Simulation summary

Calculations on a free-standing (101) film of 8 cation layers cut from polar orthorhombic (Pca21) Hf0.5Zr0.5O2 (polar axis c, Hf and Zr in alternate planes, with 1 × (OH⁻ added on the positive face and H⁺ added on the negative face) per 37 Å² cell) with one-shot HSE06 on r2SCAN+rVV10 orbitals and geometries (remark: not checked against measurements; sensitive to the arrangement of H; the k-mesh can miss a band edge) yield a depth of the bulk conduction band minimum below the vacuum level of the positive polar face of 1.31 eV and an E_vac − E_CBM(bulk) at the negative polar face of 1.16 eV. With one-shot HSE06 on r2SCAN+rVV10 orbitals and geometries, we obtain for a free-standing ZrO2 slab (parent phase: tetragonal P42/nmc, orientation: (100), cation layers: 8) (top and bottom surfaces each with 1 additional O bonded as peroxide per 37 Å² in-plane cell, indices in the 3.6 × 3.6 × 5.2 Å basis) (remark: not checked against measurements; it may have no barrier to the lower form; only metastable; the k-mesh can miss a band edge) an average bulk-based EA of the two surfaces of 1.88 eV. Calculations on an unsupported (001) nanosheet comprising 6 cationic layers of orthorhombic Pca21-HfO2 (slab at +3% equibiaxial strain, polar axis along [001], coverage of 1 OH⁻ (positive face) and 1 H⁺ (negative face) per 28 Å²) with HSE06 on r2SCAN+rVV10 geometries (remark: not checked against measurements; sensitive to the arrangement of H; the k-mesh can miss a band edge) yield a depth of the bulk conduction band minimum below the vacuum level of the positive polar face of 1.53 eV and an E_vac − E_CBM(bulk) at the negative polar face of 0.92 eV. With one-shot HSE06 on r2SCAN+rVV10 orbitals and geometries, we obtain for a free-standing (100) film of 8 cation layers cut from anatase (I41/amd) TiO2 (2×1 cell, with 4 HF taken up on each face per 72 Å² cell) (remark: not checked against measurements; sensitive to the arrangement of H; one-shot gaps come out too wide in this compound; the k-mesh can miss a band edge) an average bulk-based EA of the two surfaces of 4.67 eV. With one-shot HSE06 on r2SCAN+rVV10 orbitals and geometries, we obtain for a freestanding rutile-type SnO2 (P42/mnm) nanosheet with (100) faces and a thickness of 6 cation layers (biaxially strained by -2%, no adsorbates) (remark: not checked against measurements; a one-shot gap may be too wide; the k-mesh can miss a band edge) an average bulk-based EA of the two surfaces of 6.24 eV. Calculations on a free-standing wurtzite (P6_3mc) GaN(10-10) slab with 6 cation layers (2×1 supercell, 1 NH3 adsorbed on each surface per 33 Å² cell) with r2SCAN+rVV10 (remark: not checked against measurements; sensitive to the arrangement of H; the k-mesh can miss a band edge) yield an average bulk-based EA of the two surfaces of 3.12 eV.